First-principles data

With WC, we obtain for neutral tin on the gold site in AuCuSn (space group F4̄3m) (24-atom supercell, elemental reference states) (remark: doubtful: it includes the strain energy of another functional's geometry) a formation enthalpy of -0.14 eV.

With HSEsol, we obtain for the (110) surface of Cd2SPo (space group I-42d) (4.4 Å film) (remark: doubtful: it includes the strain energy of another functional's geometry) a γ_surf of 0.24 J/m².

With HSE06, we obtain for BrF₄I₃Rb₄ (space group Amm2) an average volume per atom of 30.6 Å^3/atom.

With r²SCAN, we obtain for CsKS₂ (space group Imm2) a Hill shear modulus of 3.83 GPa, a polycrystalline Young's modulus (Hill) of 10.49 GPa, a polycrystalline Poisson's ratio ν (Hill average) of 0.370, a polycrystalline longitudinal sound velocity of 2.714 km s⁻¹, a transverse sound velocity v_t of the polycrystalline aggregate of 1.232 km s⁻¹ and a Debye temperature from elastic constants of 122.1 K.

Calculations on the (100) surface of BaMg5Au2 (space group Immm) (10.8 Å film) with r²SCAN yield an average nearest-neighbor distance ⟨d_NN⟩ of 2.821 Å, a slab thickness between the outermost nuclei of 8.931 Å and a shortest nearest-neighbor distance of 2.658 Å.

Calculations on a (110) film of YScIrZn (about 10 Å thick, with Zr for the outermost Sc) with PBEsol yield an average nearest-neighbor distance ⟨d_NN⟩ of 2.707 Å, a thickness between the outermost atoms of 7.948 Å and a substituent–host NN distance in the slab of 2.619 Å.

Calculations on Mo₆Ta₅Zr (space group C2/m) with HSEsol yield an electronic density of states near the Fermi level (within about 0.4 eV) of 0.798 states/eV per atom.

With r²SCAN, we obtain for Mg₂O₈V₃ (100) (space group C2/m) (9.8 Å thin film) a net spin moment of 0.23 μB per atom.